{"formula": "a vacancy of O at the 180° domain wall on (100) in polar orthorhombic (Pca21) Hf0.5Zr0.5O2", "case": "with the tetragonal pattern reversed and the polar layers in register, cations ordered in planes that alternate along c, charge +2, defect at (0.25, 0.25, 0.25) of the non-polar parent's cell, 4-fold O site, one defect per 51 Å² of wall, wall moving with oxygen crossing the cation plane", "xc": "PBEsol on r2SCAN+rVV10 geometries", "remark": "not checked against measurements; the wall slides freely from some places; a well on the path isn't counted; uncorrected for its images' field, which can attract the wall", "highest overall climb for the wall to pass the defect (easier direction) [eV]": 0.429, "highest overall climb for the wall to pass the defect (harder direction) [eV]": 0.492}
{"formula": "methyl-terminated amorphous SiO₂ with residual OH (2.8 Si-CH₃ and 1.4 OH per nm²), a model of SiOCH", "case": "H2 adsorbed on a full inhibitor layer of octylphosphonic acid (bound by OctPO3H2 + OH* → PC8H18O3* + H2O; 0.7 per nm²), 1.45 nm² cell", "xc": "r2SCAN+rVV10", "remark": "this method missed its lab check on layers' densities and losses; one patch of a glass that a learned potential made; the slab may have a lower form", "molecular adsorption energy (negative if bound) [eV]": -0.10}
{"formula": "reaction Ir(C2H4)2(Cp)* + O* → Ir(C2H4)2* + cyclo[CH(O)CHCHCHCH]* on Ir(111)", "xc": "harmonic transition-state theory on r2SCAN+rVV10//rev-vdW-DF2", "remark": "the same calculation in rev-vdW-DF2 missed its lab check on barriers; only an estimate, as no saddle converged", "log10 of the forward rate constant in s⁻¹ (200 °C, per site at unit coverages)": 11.0, "log10 of the forward rate constant in s⁻¹ (300 °C, per site at unit coverages)": 11.2, "log10 of the forward rate constant in s⁻¹ (400 °C, per site at unit coverages)": 11.4, "log10 of the backward rate constant in s⁻¹ (300 °C, per site at unit coverages)": -11.1}
{"formula": "a free-standing (101) film of 8 cation layers cut from polar orthorhombic (Pca21) ZrO2", "case": "polar axis c, with 1 × (F⁻ added on the positive face and O replaced by F on the negative face) per 37 Å² cell", "xc": "r2SCAN+rVV10", "remark": "not checked against measurements", "effective coordination number in cation layer 7 (counted from the polarization's positive face)": 6.5, "effective coordination number in cation layer 8 (counted from the polarization's positive face)": 5.1}
{"formula": "interstitial O in amorphous In-Ga-Zn oxide (In:Ga:Zn = 1:1:2)", "case": "mean over sites, Fermi level at the conduction band minimum, against ½O2", "xc": "DD-PBE0", "remark": "a learned potential made the glass; not checked against measurements, and a related check on crystals missed", "formation energy (charge 0) [eV]": 0.91, "formation energy (charge -2) [eV]": -1.94}
{"formula": "non-crystalline In-Zn oxide of metal composition In:Zn = 1:1", "case": "O atom (bonded to 2 In and 2 Zn; 3.37 Å from the defect) at an O vacancy (charge 0; the missing O was bonded to 2 In and 1 Zn; nearest metals In at 1.7 Å, Zn at 1.7 Å, In at 1.8 Å, Zn at 3.4 Å and Zn at 3.5 Å)", "xc": "HSE06 on r2SCAN geometries", "remark": "such values missed their lab check; a learned potential made the glass", "quadrupole coupling C_Q of ¹⁷O [MHz]": 1.79}
{"formula": "WO₂F₂", "sg": "#63", "xc": "RPBE//rev-vdW-DF2", "remark": "not checked against measurements; has imaginary modes", "harmonic enthalpy of formation at 298 K (from solid W and O2 gas at 1 bar and F2 gas at 1 bar) [eV/atom]": -2.300}
{"formula": "bare (100) face of TiN", "case": "inhibitor layer of butyltrihydroxysilane (bound by Si(nBu)(OH)3 → SiC4H11O3* + ½ H2), 1.78 nm² cell", "xc": "r2SCAN+rVV10", "remark": "this method missed its lab check on layers' densities and losses; its electronic state is in doubt", "reaction energy per added molecule (from 3.9 to 4.5 per nm²) [eV]": -3.38, "reaction energy per added molecule (from 4.5 to 5 per nm²) [eV]": -3.20, "reaction energy per added molecule (from 5 to 5.6 per nm²) [eV]": -3.30}
{"formula": "gas-phase MoO₂F₂ + SiH₂Cl₂ silylation product complex before separation into MoO₂(SiHCl₂)F and HF", "case": "singlet", "xc": "ωB97X-D3(BJ)", "H-F distance (bond that the reaction forms) [Å]": 0.95, "H-F Mayer bond order (bond that the reaction forms)": 0.87}
{"formula": "atomic Cl adsorbed on Al-terminated θ-CuAl2(001) precovered with 5.5 Cl per nm²", "case": "1.46 nm² cell", "xc": "optB88-vdW//rev-vdW-DF2", "remark": "the same calculation in rev-vdW-DF2 missed its lab check on clean surfaces", "adsorption energy (negative if bound) [eV]": -3.44, "change in adsorption energy from the clean surface (positive if weaker) [eV]": 0.50}
{"formula": "hydrolytic cleavage of the silicon–germanium bond of the SiGe model compound SiH₃-GeH₃ by H2O in an aqueous medium", "case": "3 further explicit waters, in pure water, direct path with no adduct", "xc": "DLPNO-CCSD(T)/CBS//B3LYP-D4 plus ωB97M-V/SMD solvation", "remark": "this method missed its lab check; in ωB97M-V/SMD it lies below a neighboring minimum, so is no barrier from that side", "Gibbs energy of the second transition state relative to the separated reactants (2 H transfers, 25 °C) [kJ/mol]": 99.1}
{"formula": "Cu interstitial in a-ZrSiO₄", "case": "mean over cells' lowest sites", "xc": "DFT-r2SCAN", "remark": "not checked against measurements; a learned potential made the glass", "transition level above valence band (+2/+1) [eV]": 1.50}
{"formula": "Sc-doped layered hexagonal AlN (25% of cation sites, layers held flat)", "case": "clamped to the wurtzite phase's (0001) plane at -3% biaxial strain, one quasi-random Al36Sc12N48 cell", "xc": "r2SCAN+rVV10", "volume per cation site [Å³]": 19.60, "c/a ratio": 1.485, "mean in-plane stress (positive if tensile) [GPa]": -50.8}
{"formula": "a-InGaZnO₄ (cooling rate 270 K/ps)", "case": "O atom (bonded to 2 In, 1 Ga and 1 Zn at 1.90 to 2.28 Å), defect-free, quenched sample 8", "xc": "DFT-r2SCAN", "remark": "such values missed their lab check; a learned potential made the glass", "quadrupole coupling C_Q of ¹⁷O [MHz]": 1.23, "field-gradient asymmetry η": 0.80}
{"formula": "wurtzite ZnO(0001) with a bridging hydroxyl coverage of 5.6 OH/nm²", "case": "reaction O-InMe2* + H2O → O-InMe(OH)* + CH4 (co-reactant's ligand exchange; following O-H* + InMe3 → O-InMe2* + CH4; the grafted In is bonded to one O and one OH of the surface), 1.08 nm² cell", "xc": "transition-state theory on ωB97M-V//r2SCAN+rVV10", "remark": "r2SCAN+rVV10 missed its lab check on barriers; the polar slab has an unscreened field", "log10 of the rate constant of crossing the barrier in s⁻¹ (from the adsorbed state, 400 °C)": 3.9}
{"formula": "a free-standing (-111) film of 6 cation layers cut from monoclinic (P21/c) HfO2", "case": "bare, doped with 1 Nb for Hf and 1 N for O per 44 Å² cell, dopants in the second cation layer", "xc": "PBEsol on r2SCAN+rVV10 geometries", "remark": "the same calculation in r2SCAN+rVV10 missed its lab check", "segregation energy from the film's middle (negative if favorable) [eV per Nb]": -0.161}
{"formula": "clean ruthenium (0001) surface", "case": "reaction Ru(EtCp)2 → C14H17Ru* + H* (by C-H scission; Ru(EtCp)2 = bis(ethylcyclopentadienyl)ruthenium) at a full inhibitor layer of benzenethiol (bound by PhSH → C6H5* + S* + ½ H2; 1.9 per nm²), 1.57 nm² cell", "xc": "rev-vdW-DF2//r2SCAN+rVV10", "remark": "not checked against measurements; an unconfirmed saddle; the inhibitors move aside, over an unknown barrier", "transition-state energy (relative to the separated reactants) [eV]": 2.69, "activation barrier (from the adsorbed state) [eV]": 3.46, "shift of the transition-state energy by the inhibitor (inhibited less uninhibited surface, each at its best site) [eV]": 4.52}
{"formula": "amorphous multicomponent oxide with In, Ga and Zn cations in a mole ratio of 2:1:1", "case": "In atom (bonded to 6 O; 3.87 Å from the defect) (the higher in coupling of 2 such) at an O vacancy holding two H (charge 0; as two H on metals; the missing O was bonded to 2 In and 2 Zn; nearest metals Zn at 2.0 Å, In at 2.1 Å, In at 2.2 Å, Zn at 2.5 Å and Zn at 3.4 Å)", "xc": "HSE06 on r2SCAN geometries", "remark": "such values missed their lab check, which had only other elements; a learned potential made the glass", "quadrupole coupling C_Q of ¹¹⁵In [MHz]": 249}
{"formula": "gaseous BOCl", "case": "name: chlorooxoboron", "xc": "PBE0-D3(BJ)//ωB97X-D3(BJ)", "remark": "not checked against measurements", "vertical ionization energy [eV]": 12.52, "adiabatic ionization energy [eV]": 12.24, "adiabatic electron affinity [eV]": 0.25, "anion vertical detachment energy [eV]": 1.94}
{"formula": "β-Si₃N₄", "case": "C substitutional on Si neighboring a Mg substitutional on Si, charge 0, atom: N with 1 C at 1.32 Å, 1 Si at 1.73 Å and 1 Mg at 2.00 Å, 1.3 Å from the defect", "xc": "r2SCAN ΔSCF", "remark": "such values missed their lab check", "core-level N 1s binding-energy shift (relative to the same site in the perfect crystal) [eV]": -0.15, "core-level N 1s binding-energy shift (relative to the mean over N's sites in the perfect crystal) [eV]": -0.05, "initial-state part of the N 1s shift (relative to the same site in the perfect crystal) [eV]": -0.10, "final-state (screening) part of the N 1s shift (relative to the same site in the perfect crystal) [eV]": -0.05}
{"formula": "one Sn atom on free-standing monolayer 1H-MoTe2 with two Te vacancies, one in each face and as close as they can be", "xc": "r2SCAN+rVV10", "remark": "this method missed its lab check", "binding energy (at its deepest site, against the free atom, positive if bound) [eV]": 3.15, "energy relative to the free atom (at the transition state for passing through) [eV]": -2.63, "energy relative to bulk Sn (at its deepest site) [eV]": 0.24, "energy relative to bulk Sn (at the transition state for passing through) [eV]": 0.76, "energy relative to an adatom on the pristine sheet (at its deepest site) [eV]": -1.95, "energy relative to an adatom on the pristine sheet (at the transition state for passing through) [eV]": -1.43}
{"formula": "adlayer of acac on Rh(211)", "case": "1.78 nm² cell, acac: acetylacetonate", "xc": "rev-vdW-DF2", "remark": "not checked against measurements", "mean formation energy per adsorbate (3.9 per nm², against CH4(g), H2O(g) and H2(g)) [eV]": 4.65}
{"formula": "TeF₆²⁻ (aq)", "case": "octahedral, singlet", "xc": "ωB97M-V/SMD//B3LYP-D4 with no outer waters", "intrinsic atomic orbital charge on Te [e]": 2.33, "mean intrinsic atomic orbital charge per F ligand [e]": -0.72}
{"formula": "scission of surface-bound CH₂C(O)NC into surface-bound CH₂CO and CN on Ni(111)", "xc": "harmonic transition-state theory on rev-vdW-DF2", "remark": "this method missed its lab check on barriers", "log10 of the forward rate constant in s⁻¹ (200 °C)": 8.7, "log10 of the forward rate constant in s⁻¹ (300 °C)": 9.6, "log10 of the forward rate constant in s⁻¹ (400 °C)": 10.3, "log10 of the backward rate constant in s⁻¹ (300 °C, per site at unit coverages)": 7.5}